Calculated properties

Co-site Pt in cubic ZrCo4Pd (F-43m) (1 in 16) was studied in r2SCAN, where its density of states within about 0.4 eV of the Fermi energy equals 0.874 states/eV per atom, its spin polarization near the Fermi level equals -60.16 %, its total spin magnetic moment of the cell equals 23.56 μB and its maximum atom-resolved spin moment equals 1.835 μB.
Co substituting for Ru in Hf2RuSi2 (C2/m) (1 in 6) was studied in optB86b-vdW, where its density of states within about 0.4 eV of the Fermi energy equals 0.513 states/eV per atom.
orthorhombic Zr8Cr2FePt (C222) was studied in PBEsol, where its density of states within about 0.4 eV of the Fermi energy equals 1.314 states/eV per atom, its spin polarization near the Fermi level equals -2.61 % and its alloy formation enthalpy from the C222 parent compounds Zr8Fe3Pt and Zr8Cr3Pt equals -2.318 meV atom⁻¹.
Within r2SCAN, a neutral Al vacancy in CaAg2AlS4 (I-42m) (32-atom cell) is found to have a density of states within about 0.4 eV of the Fermi energy of 0.323 states/eV per atom.
Ba substituting for Sr in Sr2TiAlO6 (Fm-3m) (1 in 8) was studied in r2SCAN+SOC, where its density of states within about 0.4 eV of the Fermi energy equals 0.485 states/eV per atom.
Ga-site Hg in hexagonal LaPdGa (P-6m2) (1 in 12) was studied in PBEsol, where its density of states within about 0.4 eV of the Fermi energy equals 0.739 states/eV per atom.
Within optB88-vdW, Ca3MgPd8 (Cm) is found to have a density of states within about 0.4 eV of the Fermi energy of 0.534 states/eV per atom.
Within r2SCAN, Se-site Br in tetragonal La5GaSe4 (I4/m) (1 in 12) is found to have a density of states within about 0.4 eV of the Fermi energy of 0.484 states/eV per atom.
Within r2SCAN+D3(BJ)-ATM, a neutral missing Hf atom (next to 3 C) in trigonal Hf8Al2C3N3 (P-3m1) (48-atom cell) is found to have a density of states within about 0.4 eV of the Fermi energy of 0.277 states/eV per atom.
Within PBEsol, monoclinic Sn3Ge8C3 (Cm) is found to have a density of states within about 0.4 eV of the Fermi energy of 0.149 states/eV per atom.
Within HSE06, Al-site Hg (next to 8 Al and 4 Nb) in tetragonal Ti2TaNbAl12 (P4/mmm) (4.17% Hg) is found to have a density of states within about 0.4 eV of the Fermi energy of 0.263 states/eV per atom.
Within AM05, tetragonal MnCo2Sn (P4/mmm) is found to have a density of states within about 0.4 eV of the Fermi energy of 0.600 states/eV per atom, a spin polarization near the Fermi level of 24.37 % and a maximum atom-resolved spin moment of 3.140 μB. As measured, MnCo2Sn (L2_1, Fm-3m) has an ordered moment of 3.6 μB (for Mn).
TaW2Mo (P4mm) was studied in PBEsol, where its density of states within about 0.4 eV of the Fermi energy equals 0.439 states/eV per atom.
Within HSE06, In-site Cd in L21 TmPd2In (25% Cd) is found to have a density of states within about 0.4 eV of the Fermi energy of 1.067 states/eV per atom, a spin polarization near the Fermi level of -60.60 %, a total spin magnetic moment of the cell of 5.836 μB and a maximum atom-resolved spin moment of 1.762 μB.
orthorhombic Hf3Pd4Si4 (Immm) was studied in PBEsol, where its density of states within about 0.4 eV of the Fermi energy equals 0.333 states/eV per atom.
Within r2SCAN, Fe substituting for Ni in K2PdNiH6 (P-3m1) (1 in 6) is found to have a density of states within about 0.4 eV of the Fermi energy of 0.104 states/eV per atom, a spin polarization near the Fermi level of -21.97 %, a total spin magnetic moment of the cell of 1.969 μB and a maximum atom-resolved spin moment of 1.547 μB.